Computed values

| Crystal | System | Theory | Remark | Bond length O-Ge (to the surface) [Å] | Height above the adsorbate-free surface's top heavy atom [Å] |
|---|---|---|---|---|---|
| Ge(100)-(2×1), with one OH and one H on each dimer, and every OH on the same side of the row | O atom (bonded to 2 Ge of the surface) of reacted N2O (split into N2 (with no bond to the surface) and O (on Ge)), coverage 0.78 per nm² | r2SCAN+rVV10 | other products may be lower | 1.79 | -0.8 |